First-principles data

Within DFT-r2SCAN, RuMoV2 in No. 225 is found to have a unit-cell edge length a of 6.038 Å, a ρ of 9.021 g/cc and a mean nearest-neighbour distance of 2.614 Å.

Within DFT-r2SCAN, W2TaB6 in No. 166 (-1.5% uniaxial strain along [11-20]) is found to have a unit-cell edge length a of 5.281 Å, a cell length c of 9.963 Å, a ρ of 12.81 g/cc, a mean nearest-neighbour distance of 1.930 Å, a min. W–1NN distance of 2.316 Å and a longest W–X distance (X = first-shell neighbor) of 2.508 Å.

Within DFT-PBEsol, Hf2Nb2In in I4/mmm is found to have a unit-cell edge length a of 3.379 Å, a cell length c of 17.25 Å, a ρ of 11.09 g/cc, a mean nearest-neighbour distance of 2.904 Å and an average bond length from In to its 14 closest atoms of 3.213 Å.

ordered Ga0.25Al0.75N in No. 156 (-0.75% uniaxial strain along [0001]) was studied in DFT-r2SCAN, where its unit-cell edge length a equals 3.130 Å, its cell length c equals 9.998 Å, its ρ equals 4.047 g/cc, its mean nearest-neighbour distance equals 1.894 Å, its min. Al–1NN distance equals 1.889 Å and its longest Al–X distance (X = first-shell neighbor) equals 1.896 Å.